DFT results

boron as an impurity at the Σ = 11 (332) symmetrical tilt boundary about [1-10] in b.c.c. molybdenum, 1.07 solute atoms per nm² by RPBE (remark: the same calculation in r2SCAN missed its lab check) -> solute segregation energy from its most stable site in bulk Mo to the most favourable segregation site (negative for exothermic segregation) -2.07 eV